DFT results

r2SCAN meta-GGA predicts that Mg2Hf3N (R3m, #160) (remark: the magnetic order is undecided) has a total magnetic moment per atom of 0.11 μB per atom.
r2SCAN meta-GGA predicts that CsTa14Si14N35 (P-6, #174) has a calculated band-gap energy of 0.00 eV.
r2SCAN meta-GGA predicts that Hf3TaPb2B6 (P3m1, #156) has a formation energy per atom of -0.70 eV atom⁻¹.
r2SCAN meta-GGA gives HfZr2GeO8 (I-42m, #121) a shear modulus of 70 GPa and a tensile modulus of 191 GPa.
DFT (PBEsol) predicts that LaAs2 (P21/c, #14) has a total magnetic moment per atom of 0.00 μB per atom.
DFT (PBEsol) predicts that Ti3Mo2B4C4 (R-3m) has a theoretical density of 5.97 g/cc, a formation energy ΔEcp relative to the most competing phases of 205 meV/atom and a density of states at the Fermi level of 0.03 per eV per atom.
r2SCAN meta-GGA gives RbKO (F-43m, #216) a V/N of 23.6 Å3/atom.
r2SCAN+rVV10 predicts that NbW2SeS4Cl (R3m, #160) has a calculated band-gap energy of 0.57 eV.
r2SCAN+rVV10 predicts that Ag2Te2Se (R-3m, #166) has a minimum site-exchange energy of two unlike atoms of 0.65 eV.
r2SCAN meta-GGA predicts that Ru4ZnSi3 (Im-3m, #229) has a theoretical density of 9.19 g/cc, a formation energy ΔEcp relative to the most competing phases of 38 meV/atom, a crystal binding energy relative to isolated atoms of 5.60 eV atom⁻¹ and a density of states at the Fermi level of 0.45 per eV per atom.
r2SCAN+rVV10 gives the (103) surface of LiCuI2 (I-42d) a surface energy per unit area of 0.28 J/m2.
r2SCAN+rVV10 predicts that pyrite-type PdAs2 has a formation energy per atom of -0.36 eV atom⁻¹.